First-principles data

## Cl out-diffusion at the Rh(111) surface, 1.8 Cl per nm², outward diffusion, most stable site at 2.15–4.3 Å depth to most stable site on the surface
rev-vdW-DF2 results
remark: not checked against measurements; metastable, as a structure with a displaced host atom lies over 1 eV lower; only for the fall into a nearer minimum, so the whole way out may be far slower; the saddle leads to a state with a displaced host atom
ν_0(300 °C): 7.7e+12 s⁻¹